Simulation summary

r2SCAN run on Ba2ZnF6 (P-3m1), +0.75% uniaxial strain along [0001] finished: lattice parameter a = 5.773 Å, unit cell dimension c = 4.532 Å, ρ = 5.763 g/cm³, ⟨d_NN⟩ = 2.191 Å, shortest Ba–neighbor distance in the first coordination shell = 2.768 Å, longest center-to-vertex distance in the Ba coordination polyhedron = 2.892 Å
r2SCAN run on CdMgSTe (Pmm2, orthorhombic), under biaxial strain of -2.25% in the (100) plane (remark: doubtful: a label or description may not fit the structure that was computed) finished: lattice parameter a = 4.253 Å, cell parameter along the b axis = 4.472 Å, out-of-plane strain normal to (100) = 2.248 %